* zincblende GaAs in F-43m, diffusion of interstitial Ge, path: the lowest for long-range travel, charge +2: r²SCAN (remark: a rival form or path lies close; it may have changed its form; this method missed its lab check) activation energy for migration in the most favorable orientation, (001) biaxial strain of +2% 1.157 eV